{"formula": "PtS2Se2Ta", "sg": "No. 156", "case": "Nb dopant on a Ta site, site fraction 1/4", "xc": "vdW-DF-cx", "remark": "doubtful: it includes the strain energy of another functional's geometry", "substitution energy [eV]": -0.2}
{"formula": "AuCoS2", "sg": "No. 194", "case": "Pb dopant on a Co site, site fraction 1/8", "xc": "r2SCAN+rVV10", "substitution energy [eV]": 3.0}
{"formula": "InN", "sg": "No. 216", "case": "Cl dopant on a N site, site fraction 1/16", "xc": "DFT-HSE06", "remark": "doubtful: it includes the strain energy of another functional's geometry", "substitution energy [eV]": 0.8}
{"formula": "AgNbO7Se2", "sg": "No. 63", "case": "Ga dopant on a Se site, site fraction 1/8", "xc": "r2SCAN+D3(BJ)", "substitution energy [eV]": -1.3}
{"formula": "C4MoSi2Ta", "sg": "No. 156", "case": "Sc dopant on a Mo site, site fraction 1/4", "xc": "DFT-PBEsol", "substitution energy [eV]": -1.0}
{"formula": "AgAl2CuTa2", "sg": "No. 6", "case": "Sc dopant on a Ta site (next to 2 Ag, 7 Al, 3 Cu and 4 Ta), site fraction 1/12", "xc": "DFT-HSE06", "remark": "doubtful: it includes the strain energy of another functional's geometry", "substitution energy [eV]": 0.1}
{"formula": "Co3Si", "sg": "No. 194", "case": "Li dopant on a Co site, site fraction 1/18", "xc": "DFT-r2SCAN", "substitution energy [eV]": 0.2}
{"formula": "Rh9Sc2W", "sg": "No. 123", "case": "Cd dopant on a Sc site, site fraction 1/8", "xc": "PET-OMat-S (machine-learned potential)", "substitution energy [eV]": 2.8}